Calculated properties

DFT-r2SCAN gives Fe7Co6Ni (space group P2/m) (+0.5% biaxial strain in the (001) plane) a DOS near E$_{F}$ (about ±0.4 eV) of 0.522 states/eV per atom, a degree of spin polarisation around E$_{F}$ of -49.13 % and a max. atomic spin moment m$_{s}$ of 3.110 μ_B.
DFT-r2SCAN gives rock-salt gadolinium monosulfide (biaxially strained by +3% in the (11-20) plane) (remark: doubtful) a DOS near E$_{F}$ (about ±0.4 eV) of 0.490 states/eV per atom.
rev-vdW-DF2 gives Nb3MoSe8 (space group Pmm2) (-1.5% biaxial strain in the (010) plane) (remark: doubtful: the k-mesh, or the interpolation on it, may be too coarse) a DOS near E$_{F}$ (about ±0.4 eV) of 0.636 states/eV per atom.
revPBE gives Ag5In3Sb4 (space group Pmm2) (+0.8% biaxial strain in the (001) plane) a DOS near E$_{F}$ (about ±0.4 eV) of 0.368 states/eV per atom.
DFT (LDA) predicts that Mn$_{9}$PtNi$_{2}$ (space group P4/mmm) (remark: not the ground state; doubtful) has a DOS near E$_{F}$ (about ±0.4 eV) of 0.982 states/eV per atom, a degree of spin polarisation around E$_{F}$ of -0.20 % and a max. atomic spin moment m$_{s}$ of 2.196 μ_B.
DFT-PBEsol gives TiW$_{2}$NbO$_{8}$ (space group P2/m) (+3% equibiaxial strain in (010), other strain components zero) a DOS near E$_{F}$ (about ±0.4 eV) of 0.489 states/eV per atom, an E(ε) − E(0) of 34.86 meV atom⁻¹ and an average in-plane stress (tensile positive) of 16.01 GPa.
DFT-PBE predicts that Chevrel-phase LiMo$_{6}$Se$_{8}$ (space group R-3) (biaxially strained by -3% in the (0001) plane) has a DOS near E$_{F}$ (about ±0.4 eV) of 0.509 states/eV per atom.
DFT-PBE gives NbWHf2O8 (space group Cm) (cell parameters taken from NbWTi2O8) a DOS near E$_{F}$ (about ±0.4 eV) of 0.175 states/eV per atom.
DFT-PBE predicts that Nb$_{4}$Pd$_{3}$P$_{8}$ (space group P-4m2) (under an applied pressure of 6 GPa) has a DOS near E$_{F}$ (about ±0.4 eV) of 0.407 states/eV per atom.
DFT (LDA) gives La$_{3}$FeAl$_{2}$O$_{9}$ (space group P4/mmm) a DOS near E$_{F}$ (about ±0.4 eV) of 0.187 states/eV per atom and a degree of spin polarisation around E$_{F}$ of -55.81 %.
DFT-PBE gives ZnBa$_{2}$Ca$_{2}$Pd$_{3}$O$_{8}$ (space group P4/mmm) a DOS near E$_{F}$ (about ±0.4 eV) of 0.219 states/eV per atom.
GFN1-xTB (tight binding) gives Ti$_{3}$O (space group P312) (biaxially strained by -2% in the (0001) plane) a DOS near E$_{F}$ (about ±0.4 eV) of 2.520 states/eV per atom.
PBE+D3(BJ) gives W$_{3}$TaS$_{4}$Se$_{4}$ (space group P3m1) (biaxially strained by -0.8% in the (0001) plane) a DOS near E$_{F}$ (about ±0.4 eV) of 0.197 states/eV per atom, an E(ε) − E(0) of 2.133 meV atom⁻¹ and an average in-plane stress (tensile positive) of -2.124 GPa.
DFT-PBEsol gives HfZr$_{2}$TiSe$_{8}$ (space group R3m) (under an applied pressure of 4 GPa) a DOS near E$_{F}$ (about ±0.4 eV) of 0.412 states/eV per atom.
DFT-PBEsol predicts that La$_{4}$PdCuO$_{8}$ (space group C2/m) has a DOS near E$_{F}$ (about ±0.4 eV) of 0.233 states/eV per atom.
DFT-r2SCAN gives TaSi$_{5}$C$_{6}$ (space group P31m) (remark: doubtful) a DOS near E$_{F}$ (about ±0.4 eV) of 0.249 states/eV per atom.
DFT-PBE predicts that TiPtPd$_{2}$Ge$_{2}$ (space group P2/m) has a DOS near E$_{F}$ (about ±0.4 eV) of 0.670 states/eV per atom.
DFT-PBE gives YAsGa4Al2N8 (space group I-4m2) a DOS near E$_{F}$ (about ±0.4 eV) of 0.058 states/eV per atom.
DFT-PBEsol predicts that In$_{3}$Al$_{3}$N$_{4}$As$_{2}$ (space group P3m1) (biaxially strained by +0.75% in the (0001) plane) has a DOS near E$_{F}$ (about ±0.4 eV) of 0.069 states/eV per atom, an E(ε) − E(0) of 1.024 meV atom⁻¹ and an average in-plane stress (tensile positive) of 1.359 GPa.
r2SCAN+rVV10 predicts that Pd2NiAg2Cu7 (space group Pmm2) has a DOS near E$_{F}$ (about ±0.4 eV) of 0.416 states/eV per atom.
WC gives Nb$_{3}$Te$_{4}$ (space group P6$_{3}$/m) (-2% uniaxial deformation along [1-100]) a DOS near E$_{F}$ (about ±0.4 eV) of 0.452 states/eV per atom.
DFT-PBEsol gives Nb$_{2}$O$_{2}$F$_{3}$ (space group C2/c) (biaxially strained by +3% in the (001) plane) (remark: doubtful) a DOS near E$_{F}$ (about ±0.4 eV) of 0.401 states/eV per atom and an E(ε) − E(0) of 12.54 meV atom⁻¹.
r2SCAN+D3(BJ)-ATM predicts that ZrPt$_{3}$SSe$_{7}$ (space group P3m1) (using the TiPt$_{3}$SSe$_{7}$ cell parameters) has a DOS near E$_{F}$ (about ±0.4 eV) of 0.167 states/eV per atom.
DFT-PBEsol gives Hf3Zr4C2N5 (space group I4mm) (-0.8% biaxial strain in the (001) plane) a DOS near E$_{F}$ (about ±0.4 eV) of 0.262 states/eV per atom, an E(ε) − E(0) of 3.194 meV atom⁻¹ and an average in-plane stress (tensile positive) of -5.353 GPa.